Formula & System & Method & Remark & Result \\
\hline
Ge(110), with one H on each top Ge atom & recoil ejection of H from the surface, kick along the outward normal to the H atom, which has 1 H-Ge bond to the surface and is outermost, 1.36 nm² cell at 0 K & r2SCAN molecular dynamics & this method missed its lab check on differences between elements' cohesive energies & critical recoil energy 3.29 eV; threshold recoil energy divided by the unrelaxed removal energy 1.04 \\
fluorinated anatase TiO2(001), with 4.7 terminal F per nm² & recoil ejection of F from the surface, 1.28 nm² slab at 0 K, outermost F launched along the outward normal, 1 bond to substrate Ti & r2SCAN molecular dynamics & not checked against measurements & critical recoil energy 6.98 eV; threshold recoil energy divided by the unrelaxed removal energy 1.21 \\
rearranged form of bare monoclinic HfO2(001), then modified (added HCl: 0.9 per nm²) & recoil ejection of Hf from the surface, kick along the outward normal to the Hf atom, which has 5 Hf-O and 1 Hf-Cl bonds to the surface and lies 1.97 Å below the highest atom, 1.06 nm² cell at 0 K & r2SCAN molecular dynamics & not checked against measurements; it probably comes clear as an ion, and the cost of making it neutral is counted; may be off, as the trajectory didn't conserve energy well; it passes close to another atom & recoil threshold Eth, Hf removed as HfClO2 17.1 eV \\
pristine Mo(110) after an uptake of 1.2 F atoms nm⁻² & recoil ejection of Mo from the surface, kick along the outward normal to Mo, 10 Mo-Mo and 1 Mo-F bonds to the surface, 1.48 Å below the highest atom, 0.84 nm² cell at 0 K & r2SCAN molecular dynamics & this method missed its lab check on differences between elements' cohesive energies; it probably has to squeeze past another atom & critical recoil energy 8.00 eV; threshold recoil energy divided by the unrelaxed removal energy 1.14 \\
bare buckled-dimer Si(100)-p(2×2) + Cl (13.5 nm⁻²) & recoil ejection of SiCl3 from the surface, center-of-mass impulse on SiCl3 along the outward normal, with its Si atom 1.88 Å below the highest atom and 1 Si-Si bond to the substrate, cell area 1.18 nm², T = 0 K & r2SCAN molecular dynamics & this method missed its lab check on differences between elements' cohesive energies; may be off, as the trajectory didn't conserve energy well; the threshold for a recoil of one of its atoms alone could be quite different & recoil threshold Eth, Si removed as Si2Cl5 3.36 eV \\
bare β-Mo2N(001) & recoil ejection of N from the surface, primary knock-on atom N in the topmost position, 5 N–Mo bonds to the slab, directed along the normal toward vacuum, 1.44 nm² cell, 0 K & r2SCAN molecular dynamics & not checked against measurements & critical recoil energy 8.52 eV; threshold recoil energy divided by the unrelaxed removal energy 1.03 \\
initially bare MgO(100), then modified (O replaced by 2 F: 5.7 per nm²) & recoil ejection of Mg from the surface, kick along the outward normal to the Mg atom, which has 3 Mg-O and 2 Mg-F bonds to the surface and lies 2.27 Å below the highest atom, 1.41 nm² cell at 0 K & r2SCAN molecular dynamics & not checked against measurements & critical recoil energy 13.6 eV; threshold recoil energy divided by the unrelaxed removal energy 1.17 \\
clean TiN(100) surface after addition of 16.8 H/nm² & recoil ejection of NH3 from the surface, whole NH3 group kicked along the outward surface normal, 1 N–Ti bond to the surface, group's N atom 0.49 Å below the topmost atom, 0.71 nm² cell, 0 K & r2SCAN molecular dynamics & not checked against measurements; may be off, as the trajectory didn't conserve energy well; the threshold for a recoil of one of its atoms alone could be quite different & critical recoil energy 1.55 eV; threshold recoil energy divided by the unrelaxed removal energy 1.02 \\
Si0.5Ge0.5(100) with OH on each dimer's Si and H on its Ge, alternating sides along the row & recoil ejection of Si(OH) from the surface, Si(OH) pushed outward along the surface normal as a whole, 2 Si-Si and 1 Si-Ge bonds to the substrate, Si 2.18 Å under the highest atom, 1.22 nm² surface cell, 0 K & r2SCAN molecular dynamics & not checked against measurements; a weaker kick sends it skimming sideways, and might free it in the end; the threshold for a recoil of one of its atoms alone could be quite different & critical recoil energy 8.19 eV; threshold recoil energy divided by the unrelaxed removal energy 1.34 \\
bare (0001) surface of α-Al2O3 & recoil ejection of Al from the surface, θ = 50° from the outward normal, φ random over open azimuths, highest atom Al with 3 Al-O surface bonds, 1.37 nm² cell, T = 0 K & r2SCAN molecular dynamics & not checked against measurements; it probably has to squeeze past another atom; a weaker kick sends it skimming sideways, and might free it in the end & critical recoil energy 23.4 eV; threshold recoil energy divided by the unrelaxed removal energy 1.63 \\
reconstructed a-InGaZnO4 surface with OH, where F has displaced OH at 3.4 per square nanometre & recoil ejection of InF from the surface, kick along the outward surface normal applied to InF as a unit, 4 In-O and 1 In-F surface bonds, In 1.99 Å beneath the topmost atom, 1.16 nm² supercell, T = 0 K & r2SCAN molecular dynamics & not checked against measurements; may be off, as the trajectory didn't conserve energy well; it passes close to another atom; a weaker kick sends it skimming sideways, and might free it in the end; a learned potential made the glass; the threshold for a recoil of one of its atoms alone could be quite different & recoil threshold Eth, In removed as InF2(OH) 8.75 eV \\
clean GaAs(110) surface after addition of 3.0 Cl/nm² & recoil ejection of As from the surface, kick along the outward normal to the As atom, which has 2 As-Ga and 1 As-As bonds to the surface and lies 0.50 Å below the highest atom, 1.35 nm² cell at 0 K & r2SCAN molecular dynamics & not checked against measurements & critical recoil energy 6.17 eV; threshold recoil energy divided by the unrelaxed removal energy 1.21 \\